DFT-LDA run on ZnBi2MnO6 (R3), Hg substituting for Zn, 1 in 4 (remark: doubtful: it includes the strain energy of another functional's geometry) finished: substitution energy = 3.34 eV
MS0 run on AlGa₂Ca₄ (0001) (R-3m), 16.7 Å film (remark: doubtful: it includes the strain energy of another functional's geometry) finished: surface energy per unit area = 0.44 J/m2
PET-OMat-S (machine-learned potential) run on chalcopyrite AlCuTe₂, Ge(Cu) defect, 1 in 8 finished: substitution energy = 1.68 eV
MS2 run on ordered PbZr₀.₅Ti₀.₅O₃ (Cm), neutral Va(Zr) defect, 40-atom cell, from the pure elements (remark: doubtful: it includes the strain energy of another functional's geometry) finished: E_f = 14.12 eV
LAK run on IrB₃ (P-6m2), neutral Va(Ir) defect, 72-atom cell, Ir-rich (remark: doubtful: it includes the strain energy of another functional's geometry) finished: E_f = -0.23 eV
HSE06 hybrid DFT run on CsNa2AgO2 (Fmmm) finished: onset of the high-absorption region (α ≥ 10/μm) = 4.017 eV, optical reflectivity at a wavelength of 589 nm = 9.948 %, n(589 nm) = 1.921, 589 nm extinction coefficient = 0.000, n(193 nm) = 1.910, 193 nm extinction coefficient = 1.366
r2SCAN meta-GGA run on InCs₂F₅ (P4/mmm), neutral Va(F) defect (5-fold site), 32-atom cell finished: total spin moment per cell = 1 μB, highest spin moment of any atom = 0.137 μB
GGA-PBEsol run on SnPbAg₂Cl₆ (R3), Zn(Ag) defect (site 2 of 2), 25% Zn (remark: doubtful) finished: total spin moment per cell = 0.332 μB, highest spin moment of any atom = 0.058 μB
MACE-MPA-0 (machine-learned potential) run on InNiY₂ (110) (P4/mmm), 4.8 Å film finished: surface energy per unit area = 0.80 J/m2
GGA-PBEsol run on Co₆NiMnB₄ (Amm2) finished: D(E) averaged from about 0.4 eV below to about 0.4 eV above EF = 0.959 states/eV per atom, degree of spin polarisation around EF = -21.13 %, highest spin moment of any atom = 1.882 μB, mixing energy relative to MnCo₃B₂ and NiCo₃B₂ in the Fmm2 structure = -6.863 meV per atom
mBEEF run on Lu2ZrO5 (Cmcm), (001) surface, 16.1 Å film (remark: doubtful: it includes the strain energy of another functional's geometry) finished: surface energy per unit area = 1.35 J/m2
rVV10 run on TaZr₃Se₇Te (Cm) finished: D(E) averaged from about 0.4 eV below to about 0.4 eV above EF = 0.366 states/eV per atom
HSE06 hybrid DFT run on BiInAg (110) (F-43m), 7.2 Å film finished: computed energy band gap = 0.00 eV
r2SCAN meta-GGA run on RuPbTeO₆ (P312) (remark: doubtful: it includes the strain energy of another functional's geometry) finished: formation energy from the elements = -1.24 eV/atom
GGA-PBEsol run on Sn₃Pd₂Sr₃ (010) (C2/m), 11.7 Å film finished: surface energy per unit area = 1.06 J/m2
r2SCAN meta-GGA run on SrMgPdSi2 (I-4m2), Co substituting for Pd, 1 in 5 finished: D(E) averaged from about 0.4 eV below to about 0.4 eV above EF = 0.357 states/eV per atom, degree of spin polarisation around EF = -12.47 %, total spin moment per cell = 1.62 μB, highest spin moment of any atom = 1.627 μB
r2SCAN meta-GGA run on RbK3Na2As2 (P3m1), (11-20) surface, 8.0 Å film finished: electron affinity (EA) = 2.26 eV
vdW-DF-cx+SOC run on L10 NiPt (P4/mmm), Cd substituting for Pt, 12.5% Cd (remark: doubtful) finished: total spin moment per cell = 4.922 μB, highest spin moment of any atom = 0.432 μB
r2SCAN+D4 run on Sr₂SiO₄ (001) (Fddd), 16.1 Å film finished: electron affinity (EA) = 1.89 eV
DFT-LDA run on WV₄ (R-3m) finished: D(E) averaged from about 0.2 eV below to about 0.2 eV above EF = 1.468 states/eV per atom
GGA-PBEsol run on NdNaSe₂ (11-20) (R-3m), 4.2 Å film finished: electron affinity (EA) = 4.17 eV
DFT-LDA run on ordered Ga₀.₅Al₀.₅Se₀.₅S₀.₅ (P3m1), 2D sheet, 2 layers (remark: doubtful) finished: electron affinity (EA) = 3.68 eV
DFT-LDA run on RhRuNbSc (110) (F-43m), 11.2 Å film finished: work function φ = 4.00 eV
r2SCAN meta-GGA run on rhombohedral AlBiO₃ (R3c), vanadium-on-aluminum substitution, 7.14% V finished: total spin moment per cell = 2 μB, highest spin moment of any atom = 1.609 μB
HSE06 hybrid DFT run on Au₃Sc₄Ge (R-3m), neutral Va(Au) defect (next to 6 Au and 8 Sc), 32-atom cell finished: D(E) averaged from about 0.4 eV below to about 0.4 eV above EF = 0.483 states/eV per atom
HSE06 hybrid DFT run on CrRb₂Cl₄ (001) (I4/mmm), 7.9 Å film (remark: doubtful) finished: electron affinity (EA) = 2.12 eV
rMS-RPBEl run on ordered Ba₀.₅Sr₀.₅Mg₂ (F-43m), neutral Baᵢ defect, 24-atom cell, from the pure elements (remark: doubtful: it includes the strain energy of another functional's geometry) finished: E_f = 2.67 eV
r2SCAN meta-GGA run on BiZnCu, Ge(Bi) defect in a sheet, 1 in 8 finished: unit cell dimension a = 3.185 angstrom, length of lattice vector b = 3.854 angstrom, out-of-plane distance between the outermost atoms = 6.521 angstrom, mean dopant-site bond length (CN = 6) = 2.779 angstrom, relative variation of the area per atom = -2.417 %
PBEsol+DMFT run on 2H delafossite CuYO₂, Na(Cu) defect, 1 in 8 finished: largest persistent d-electron local moment in the paramagnet = 0.006 μB, largest instantaneous d-shell magnetic moment = 0.387 μB
PET-OMAD-S (machine-learned potential) run on Hf2ZrAlN (Cmc21) finished: formation energy from the elements = -1.06 eV/atom
GGA-PBEsol run on tetrataenite (FeNi), (110) facet, 5.2 Å film finished: work function φ = 4.77 eV
PBEsol+DMFT run on GaCoFeRu (F-43m), Zn(Co) defect, 12.5% Zn finished: largest persistent d-electron local moment in the paramagnet = 2.652 μB, largest instantaneous d-shell magnetic moment = 2.849 μB